Simulation summary

With PBE, we obtain for TiSi₄C₅ (space group P3m1) a calculated lowest direct bandgap of 1.54 eV.
Calculations on LaCrOsO₆ (space group P-31c) with r2SCAN+rVV10 yield an enthalpy of formation of -2.28 eV per atom.